DFT results

HSE06 run on baddeleyite (zirconium dioxide), (V_O + N_O) complex, charge 0, spin 1/2, on the O site with 4 Zr at a mean 2.21 Å and the O site with 3 Zr at a mean 2.09 Å, about C1 symmetry, nucleus: Zr with 7 O at 2.06 to 2.28 Å, 3.39 Å from the atom with the most spin (remark: hardly checked against measurements for such a metal; much of the isotropic part may be the PAW potential's error; the isotropic part is numerically unsure by about 3 MHz; the orbital term is left out, and may be large; the isotropic part lacks core polarization) finished: a_iso(⁹¹Zr) = -8.84 MHz
r²SCAN on HSE06 geometries run on monoclinic HZO (Pc), Fe_Hf center, polar orthorhombic phase, Hf and Zr in alternate (001) planes, charge +2, spin 2, about C1 symmetry, nucleus: Zr with 7 O at 2.01 to 2.35 Å, 3.28 Å from the atom with the most spin (remark: hardly checked against measurements for such a metal; a lower, rearranged state exists; the ground state is unsure; the isotropic part is numerically unsure by about 3 MHz; the isotropic part lacks core polarization; in a test radical the isotropic part was over 25% off the all-electron value) finished: a_iso(⁹¹Zr) = -3.74 MHz